formula; system; theory; remark; ⁶⁹Ga isotropic hyperfine coupling [MHz]; anisotropic part (A∥ − a_iso)/2 of the ⁶⁹Ga hyperfine interaction [MHz]
GaN (gallium nitride); (Mg_Ga–Mg_Ga) defect complex, charge -1, spin 1/2, about Cs symmetry, nucleus: Ga with 4 N at 1.93 to 1.96 Å, 4.96 Å from the atom with the most spin, mean of 2 alike; PBEsol on HSE06 geometries; the isotropic part lacks core polarization; -10.4; 1.80